{"formula": "As1 Be2 Ge2 P3(11-1) slab", "sg": "C2", "case": "terminated by GeP over BeP, from the bulk band edges", "xc": "r²SCAN", "ionization energy [eV]": 5.48}